Simulation summary

When Co3 Hf2 Si4 (P2_1/c) is calculated with GGA-PBEsol, the near-Fermi-level density of states (DOS, window half-width ≈ 0.4 eV) is 0.483 states/eV per atom, the G_VRH is 114.5 GPa, the E_Hill is 289.9 GPa, the polycrystalline Poisson's ratio ν (Hill average) is 0.266, the longitudinal sound velocity vl (polycrystalline) is 6.236 km s⁻¹ and the transverse elastic wave velocity in the polycrystal is 3.522 km s⁻¹.